DFT results

## non-crystalline In-Zn oxide of metal composition In:Zn = 1:1, H atom (neighbours Zn at 1.77 Å (which has 4 O), In at 1.84 Å (4 O); nearest O at 2.38 and 2.39 Å) at an O vacancy holding one H (charge 0; as H on metal; the missing O was bonded to 2 In and 2 Zn; nearest metals In at 2.0 Å, Zn at 2.1 Å, In at 2.2 Å, Zn at 2.3 Å and Zn at 3.0 Å)
r2SCAN results
remark: a learned potential made the glass; it may ionize in a larger cell; this form is never the stable one in HSE06
net s spin on the atom (in its PAW sphere): 0.006 electrons

## added aluminum atom in amorphous SiOₓ at x = 1.5, averaged over the lowest-energy site in each cell
r2SCAN+rVV10 on r2SCAN geometries results
remark: not checked against measurements; the glass is a bond-switching model
transition level above valence band (+1/0): 1.30 eV

## hydroxylated α-cristobalite SiO2(101) with 4.9 single silanols per nm², reaction Ta-O-H* + Hf(NMe2)4 → Ta-O-Hf(NMe2)3* + HNMe2 (next cycle's ligand exchange; following O-H* + TaCl5 → O-TaCl4* + HCl and then O-TaCl4* + H2O → O-TaCl3(OH)* + HCl and then O-TaCl3(OH)* + H2O → O-TaCl2(OH)2* + HCl and then O-TaCl2(OH)2* + H2O → O-TaCl(OH)3* + HCl and then O-TaCl(OH)3* + H2O → O-Ta(OH)4* + HCl; the grafted Ta is bonded to one O and one OH of the surface), 1.63 nm² surface cell
r2SCAN+rVV10 results
length of the new Hf-O bond in the product: 2.02 Å

## reaction RuH* + H* → Ru* + H2* on Ru(0001)
r2SCAN+rVV10//rev-vdW-DF2 results
remark: the same calculation in rev-vdW-DF2 missed its lab check
activation barrier from the separately adsorbed reactants: 0.65 eV